Simulation summary

Ga2AlB2N5 [R3m]
functional: sX-LDA
computed bandgap energy: 3.68 eV

Zn2CrS4 [Aem2]
functional: PET-OMat-S (machine-learned potential)
remark: doubtful: it includes the strain energy of another functional's geometry
formation energy per atom: -0.42 eV atom⁻¹

Ni5B2 [Cmmm], magnetic ordering: ferromagnetic
functional: DFT-PBEsol
DOS within ~0.4 eV of E_F: 0.934 states/eV per atom
spin polarisation near the Fermi level: -17.37 %
highest spin magnetic moment among all atomic sites: 0.388 Bohr magnetons

Cd2PbSiSb4 [I-42m]
functional: GAM
remark: doubtful: it includes the strain energy of another functional's geometry
formation energy per atom: 0.14 eV atom⁻¹

Ca2TeF2 [P-3m1]
functional: DFT (LDA)
m_e*: 0.53 m_e

GaInPAs [Pmm2], 1 GPa
functional: B1WC
computed direct band gap: 1.193 eV

V9S8 [P1]
functional: DFT-PBEsol
cell volume per atom: 14.3 Å3/atom

TiVRh [P2/c], 10 GPa
functional: DFT-HSE06
DOS within ~0.4 eV of E_F: 0.602 states/eV per atom